At the HSE06 hybrid DFT level, Y2SnSe (R-3m) (temperature: 300) (remark: without scattering by electrons; metallic, and in good metals electrons carry most of the heat; the lattice part leaves out scattering by electrons, so may be too high) shows a lattice thermal conductivity (LTC) along the highest-LTC direction, HSE06-BTE, 300 K of 6.68 W m⁻¹ K⁻¹, an average isotopically pure lattice thermal conductivity at room temperature (BTE, HSE06) of 6.36 W m⁻¹ K⁻¹, an a-axis lattice thermal conductivity at room temperature (BTE, HSE06) of 5.78 W m⁻¹ K⁻¹, a lattice thermal conductivity along the b axis at room temperature from the Boltzmann transport equation with HSE06 of 5.78 W m⁻¹ K⁻¹ and a lattice thermal conductivity along the c axis at room temperature (BTE, HSE06) of 6.68 W m⁻¹ K⁻¹.

According to r2SCAN meta-GGA, Y2MoO6 (P2/c) has a bulk modulus B of 157 GPa.

At the Eliashberg theory (on r²SCAN's linear response, with PBEsol's spin-orbit correction) level, CaMg4Au2 (P42/mnm) shows a Sommerfeld constant from r2SCAN with any spin-orbit coupling correction included of 8.13 mJ/(mol K²), a superconducting transition temperature from anisotropic Eliashberg theory in r2SCAN, including any correction for spin-orbit coupling of 0.0 K, an electron-phonon coupling strength of 0.31, a Tc (isotropic Migdal–Eliashberg) of 0.0 K, a λ⟨ω²⟩ (r2SCAN, with any SOC correction) of 87 meV² and an ω_log (r2SCAN, with any SOC correction) of 10.0 meV.

According to r2SCAN meta-GGA, the (11-22) surface of GdCo3B2 (P6/mmm) has an electron work function of 3.8 eV.

At the r²SCAN+D4, from the Fermi surface level, LaZrPt (P4/nmm) shows a mean free-carrier plasma frequency ωpl of 4.19 eV.

According to vdW-DF-cx, BiSiTe3 (P-31m) has a magnetic moment of 0.0 μB per atom.

At the an optimally tuned hybrid with spin-orbit coupling level, SrZnSnSe4 (Ama2) shows a computed bandgap of 3.1 eV. Measurements on SrZnSnSe4 (orthorhombic) find a band gap of 1.82 eV.

According to HSE06, on the structure from r²SCAN+U, of the electrons alone, at long wavelengths, NaGdTiO4 (Pbcm) has an optical birefringence of 0.086 and a refraction index of 1.968.

According to r2SCAN meta-GGA, La3SnN (Pm-3m) has a width of the spectral range with hyperbolic behavior of 0.00 eV, a chroma of 3, a CIE 1976 lightness (L*) of 71.9, a CIELAB a* of -3, a CIELAB yellow-blue coordinate b* of 1 and a smallest eigenvalue of the plasma frequency tensor of 4.13 eV.

At the HSE06 hybrid DFT level, NaGaO2 (Pna21) shows a computed lowest direct bandgap of 4.65 eV, a calculated density of 3.91 g/cc and an E_hull (compound itself excluded from the hull) of -136 meV atom⁻¹. When NaGaO2 (Pna21) is measured, the density is 3.91 g/cm³ (β-NaFeO2 type).

At the derived from HSE06, and from the Bethe-Salpeter equation (on r²SCAN's bands, from G0W0's gap), with any spin-orbit correction level, PrScO3 (Pnma) shows a first bright exciton energy with spin-orbit correction of 6.23 eV.

At the G0W0 from r²SCAN level, Ti4CN (Imma) (start: r²SCAN) shows a G0W0 quasiparticle lifetime of electrons 2 eV above the Fermi level of 4.1 fs, a G₀W₀ IMFP for 2 eV electrons of 0.8 nm, a G0W0 hole lifetime at 2 eV of 2.8 fs, a G0W0 hole inelastic mean free path at 2 eV of 0.5 nm and a G₀W₀ IMFP for 5 eV electrons of 0.2 nm.

At the r2SCAN meta-GGA level, the (010) surface of Sc8RuAg2 (C2/m) shows a surface energy σ of 1.4 J m-2.

At the r²SCAN, for the best-conducting or the mean polarisation level, Ca4In3Ge4 (C2/m) (remark: above a zero of ε1 at 0.57 eV that is too damped to count) shows a lowest plasmon energy for the most conductive or the average polarisation of 12.94 eV.

According to r²SCAN+rVV10, Ga4Sb3P (I-42m) has a LTC in the direction of easiest heat flow at room temperature from the phonon Boltzmann equation at the r2SCAN level of 21.06 W m⁻¹ K⁻¹.

According to PBE0, RhBO3 (R-3c) has a static dielectric constant ε0 of 7.

At the Boltzmann equation in r²SCAN+U level, ScV2O6 (Cm) (remark: without scattering by spins) shows a ratio of maximum to minimum directional lattice thermal conductivity at room temperature from the Boltzmann transport equation with r2SCAN+U of 2.35, a lowest directional κL at room temperature (r2SCAN+U, phonon BTE) of 1.52 W m⁻¹ K⁻¹ and an average lattice thermal conductivity at room temperature (r2SCAN+U) of 2.86 W m⁻¹ K⁻¹.

According to r²SCAN+rVV10, MgZn2Te3 (Cc) has a bulk modulus B of 47 GPa.

According to r²SCAN+rVV10, Mn3FeS6 (R-3) has a magnetic moment of 0.7 μB per atom.

At the r²SCAN+rVV10 level, the (001) surface of LaY2Te4 (Cmcm) shows a surface energy σ of 0.6 J m-2.

According to r²SCAN+rVV10, Bi2ScS4Br (C2/m) has an enthalpy of formation of -1.1 eV atom⁻¹.

At the r²SCAN, Reuss's bound at 300 K level, Sc4Se3S (Cmmm) shows a bulk modulus in the Reuss approximation at room temperature from the r2SCAN meta-GGA of 86.0 GPa.

At the r²SCAN+U level, MgGaCrO4 (P4122) shows a mean free path at which the normalized cumulative κph reaches 0.5 at room temperature in r²SCAN+U BTE calculations of 221.7 nm and a Γ_4ph/Γ_total of heat-carrying phonons at room temperature (r2SCAN+U, BTE) of 2.0 %.

At the r2SCAN meta-GGA level, Ti5Ge3 (P63/mcm) shows a vF (rms) of 2.61 10⁵ m/s, an a-axis plasma frequency of 2.12 eV, a b-axis plasma frequency of 2.12 eV and an ωp (E ∥ c) of 2.91 eV.